Simulation summary

| Crystal | Symmetry | Case | Functional | Remark | Result |
|---|---|---|---|---|---|
| intermetallic ZrAl | Cmcm, orthorhombic | vacant Zr site (Va_Zr) | r2SCAN meta-GGA | this method missed its lab check on diffusion in compounds; its lowest form is Al vacancy plus Al on Zr's site; uses lower magnetic states in which it wasn't relaxed | migration barrier along the a axis 1.70 eV; total activation enthalpy of diffusion along [100], ΔHf + ΔHm, at stoichiometry and 300 °C 4.65 eV; migration energy along a, referenced to the lowest-energy metastable state on the migration path 1.59 eV; migration energy Em (∥ b) 2.34 eV; activation energy for diffusion along b (formation + migration), stoichiometric crystal at 300 °C 5.30 eV; migration energy along b, referenced to the lowest-energy metastable state on the migration path 2.23 eV |
| the gas-phase ion-pair formation e⁻ + ZrCl4(OH2) → ZrCl4⁻ + H2O⁺ + e⁻ | - | - | PBE0-D3(BJ)//ωB97X-D3(BJ) | not checked against measurements | thermochemical onset at 0 K 11.40 eV |
| a single Ir adatom on bare β-Si3N4(0001) | - | - | HSE06//r2SCAN+rVV10 | the same calculation in r2SCAN+rVV10 missed its lab check on barriers; the surface is metastable, as it has a lower form | adatom migration barrier for hopping in the most favourable direction 2.516 eV |
| hydroxylated (101) face of α-cristobalite SiO₂ with 4.9 OH nm⁻² present as single silanols | - | band of the skeletal bend at C bonded to Mo and O (mixed with the skeletal bend at Mo bonded to five C and O; the 2nd highest in wavenumber of 4 such; 3 modes per cell) at the reacting site after the step Mo(CO)6 → Mo(CO)5* + CO, simulation cell of 1.6 nm² | r2SCAN+rVV10 | such values missed their lab check in r2SCAN+rVV10; the product may have lower forms | lowest harmonic normal-mode frequency within the band 538 cm^-1; harmonic wavenumber of the highest mode in the band 558 cm^-1 |